{"formula": "cubic Ag₂O", "sg": "Pn-3m, no. 224", "xc": "PBEsol", "lowest optical-branch frequency at the BZ center (negative for an imaginary mode) [cm-1]": 42.69}
{"formula": "Bi₂O₂Se", "sg": "I4/mmm, no. 139", "case": "+0.75% uniaxial strain along [001]", "xc": "PET-OMat-S (machine-learned potential)", "lowest optical-branch frequency at the BZ center (negative for an imaginary mode) [cm-1]": 16.53}